Formula  Symmetry  Case  Method  Remark  Surface energy [J m⁻²]
YAl3C3  Pnma  (011) surface  r²SCAN+rVV10  -  1.9
Ni8Al2Si  P4/mmm  (101) surface  r²SCAN  -  2.4
TiNb2O7  #2  (30-2) surface plane  r²SCAN  -  0.8
ScZr2C2N  #71  (150) surface plane  r²SCAN  -  1.9
MoBe2  #194  (10-12) surface plane  r²SCAN  -  3.4
VNiPt2  #59  (101) surface plane, ISPIN = 1  r²SCAN  -  2.4
Ru3Nb5O16  #113  (101) surface plane  r²SCAN  -  1.5
CsLa3SnTe3  #11  (102) surface plane  r²SCAN+rVV10  -  0.5
RhPtGe4  #123  (100) surface plane  r²SCAN  -  0.9
Sc2HfCO2  #194  (10-10) surface plane  LDA  -  1.9
TbBiCu2O2S2  P4mm  (102) surface  r²SCAN  may be polar  0.7
Cu3Ta4O12  Im-3  (310) surface  r²SCAN  -  1.3
D022 TaPt3  #139  (112) surface plane  r²SCAN  -  2.1
YZrWOs3  #186  (20-21) surface plane  r²SCAN  -  2.6
Li2Fe3Ir8Al3  #221  (110) surface plane  r²SCAN  -  2.5
AcNi2As2  #44  (201) surface plane, ISPIN = 1  r²SCAN  -  0.9
KNa3  P63/mmc  (10-10) surface  r²SCAN  -  0.2
OsInGa2  #31  (111) surface plane  r²SCAN+rVV10  may be polar  1.5
half-Heusler ZrNiGe  #216  (331) surface plane, ISPIN = 1  r²SCAN+rVV10  may be polar  2.5
SO2F2  #42  (012) surface plane  r²SCAN+rVV10  -  0.2
ordered Sr0.5Ca0.5S  #123  (001) surface plane  r²SCAN+rVV10  -  0.6
Pt3Cu2Ga2  #72  (130) surface plane  r²SCAN  -  1.2
ScWN  #129  (001) surface plane  r²SCAN  -  1.8
Cd6SnSe4S4  #111  (101) surface plane  r²SCAN+rVV10  -  0.6
LiMnPd14S16  #8  (123) surface plane  r²SCAN  may be polar  0.8
TaMnCo2  #225  (110) surface plane  r²SCAN  -  2.8
Hg3Zn3Se4S2  #122  (110) surface plane  r²SCAN  -  0.3
LiWAsO6  P42nm  (110) surface  r²SCAN  -  0.6
LaPd5  #191  (10-10) surface plane  r²SCAN  -  1.5
Mg3Ni2  #65  (110) surface plane, ISPIN = 1  r²SCAN  -  0.8
Mg2RhTiTaO8  #5  (31-1) surface plane  r²SCAN  -  1.1
Na8Ca  #139  (301) surface plane  r²SCAN  -  0.3